Calculated properties

Q: What does RPA on RPBE's orbitals, for r²SCAN+rVV10's lowest face give for CaC₆ (space group No. 166)?
A: The surface energy by the RPA is 0.40 J/m².

Q: What does RPA on RPBE's orbitals, for r²SCAN's lowest face give for TiRe₂ (space group No. 139)?
A: The surface energy by the RPA is 3.45 J/m².

Task: estimate the RPA on RPBE's orbitals, for r²SCAN's lowest face result for rocksaline MgWN₂.
Answer: surface energy by the RPA 2.81 J/m²

Q: What does RPA on RPBE's orbitals, for r²SCAN's lowest face give for Lu₂RuAl (space group No. 123)?
A: The surface energy by the RPA is 1.38 J/m².